Computed values

With LAK on r²SCAN geometries, we obtain for an O atom (bonded to 1 In and 3 Zn; 3.98 Å from the defect) at interstitial H (charge +1; as a hydroxyl; nearest metals Zn at 2.5 Å, Zn at 2.5 Å, In at 2.7 Å, In at 3.0 Å and In at 3.0 Å) in amorphous oxide of In and Zn in the atomic ratio 1:1 (remark: such values missed their lab check; a learned potential made the glass) a ¹⁷O C_Q of -2.35 MHz.

Calculations on an O atom (bonded to 3 In and 1 Ga; 2.75 Å from the defect) at an O vacancy holding one H (charge -1; as H on metal; the missing O was bonded to 1 In and 2 Ga; nearest metals In at 1.5 Å, Ga at 2.1 Å, Ga at 2.1 Å, In at 3.2 Å and Ga at 3.4 Å) in amorphous oxide of In and Ga in the atomic ratio 2:1 with DFT (r2SCAN) (remark: such values missed their lab check; a learned potential made the glass; the structure isn't a minimum in HSE06; it may ionize in a larger cell; metals trap two of the electrons, and in HSE06 such forms are almost never as stable as charge +1) yield a ¹⁷O C_Q of 5.01 MHz and an electric field gradient asymmetry parameter of 0.31.

With DFT (r2SCAN), we obtain for an O atom (bonded to 4 In; 2.43 Å from the defect) at an O vacancy (charge +2; the missing O was bonded to 4 In; nearest metals In at 2.0 Å, In at 2.5 Å, In at 2.9 Å, In at 3.0 Å and Zn at 3.2 Å) in amorphous oxide of In and Zn in the atomic ratio 5:1 (remark: such values missed their lab check; a learned potential made the glass; includes a lasting rearrangement of the glass) a ¹⁷O C_Q of -3.08 MHz and an electric field gradient asymmetry parameter of 0.27.

Calculations on an O atom (bonded to 4 Zn at 1.89 to 2.08 Å) in amorphous oxide of In and Zn in the atomic ratio 1:3 (quenched structure 5, no defects) with r²SCAN with semicore states (remark: such values missed their lab check; a learned potential made the glass) yield a ¹⁷O C_Q of 2.45 MHz.

Calculations on an O atom (bonded to 3 In; 3.95 Å from the defect) at interstitial H (charge -1; as a hydroxyl; nearest metals Zn at 2.4 Å, Zn at 2.4 Å, In at 2.6 Å, In at 2.7 Å and Ga at 3.1 Å) in amorphous InGaZnO_x (In/Ga/Zn molar ratio 5/1/6) with HSE06 on r²SCAN geometries (remark: such values missed their lab check; a learned potential made the glass; it may ionize in a larger cell; metals trap two of the electrons, and in HSE06 such forms are almost never as stable as charge +1) yield a ¹⁷O C_Q of 5.16 MHz.

With HSE06 on r²SCAN geometries, we obtain for an O atom (bonded to 1 In, 1 Ga and 2 Zn; to 1 Ga and 2 Zn without the defect; 3.21 Å from the defect) at an O vacancy holding one H (charge +1; as H on metal; the missing O was bonded to 1 In and 3 Zn; nearest metals Zn at 1.9 Å, Zn at 2.3 Å, Zn at 2.5 Å, In at 2.8 Å and Zn at 3.8 Å) in amorphous InGaZnO_x (In/Ga/Zn molar ratio 2/1/2) (remark: such values missed their lab check; a learned potential made the glass) a ¹⁷O C_Q of 2.78 MHz.

Calculations on an O atom (neighbours Zn at 1.87 Å (which has 3 O), Zn at 1.99 Å (4 O), Zn at 2.00 Å (4 O), Zn at 2.03 Å (4 O); 2.8 Å from the defect) at an O vacancy (charge +2; the missing O was bonded to 1 In and 3 Zn; nearest metals Zn at 1.6 Å, Zn at 2.2 Å, Zn at 2.2 Å, In at 3.2 Å and In at 3.3 Å) in amorphous oxide of In and Zn in the atomic ratio 1:2 with LAK on r²SCAN geometries (remark: such values missed their lab check; a learned potential made the glass; includes a lasting rearrangement of the glass) yield a ¹⁷O C_Q of 2.24 MHz and an electric field gradient asymmetry parameter of 0.25.

With HSE06 on r²SCAN geometries, we obtain for an O atom (bonded to 2 In and 1 Ga; 3.26 Å from the defect) at an O vacancy with one H 3.9 Å away (charge -1; as H on metal; the missing O was bonded to 2 In and 1 Zn; the metals nearest to the vacant site are Ga at 1.1 Å, Zn at 1.8 Å, Zn at 2.0 Å, In at 3.3 Å and Zn at 3.4 Å) in amorphous In-Ga-Zn oxide (In:Ga:Zn = 3:1:1) (remark: such values missed their lab check; a learned potential made the glass; it may ionize in a larger cell; metals trap two of the electrons, and in HSE06 such forms are almost never as stable as charge +1) a ¹⁷O C_Q of -3.82 MHz.